First-principles data

With r²SCAN, we obtain for interstitial Cl in Dy2O3 (Ia-3) (remark: this charge state isn't settled) a QTAIM charge of the Cl atom with the defect in the +3 charge state of 0.68 e.